Simulation summary

[r2SCAN+rVV10] a-SiO2 at a surface coverage of 4.1 OH/nm², reaction O-H* + O-Ga(NMe2)2* → (O)2Ga(NMe2)* + HNMe2 (later ligand exchange; following O-H* + Ga(NMe2)3 → O-Ga(NMe2)2* + HNMe2; the grafted Ga is bonded to one O and one OH of the surface), 1.45 nm² cell (remark: this method missed its lab check on barriers; one patch of a glass that a learned potential made; the path ends above the lowest product, and the step's own rise may be far lower; the starting surface has a lower form): effective activation barrier E_eff (maximum height of any state above any preceding state, desorption included) = 2.44 eV